Calculated properties

tetragonal La4 O3 [I4/mmm] by WC → cell volume per atom 19.3 Å³ per atom
monoclinic Si1 Sn7 [Cm] by GGA-PBEsol → E$_f$ 0.07 eV per atom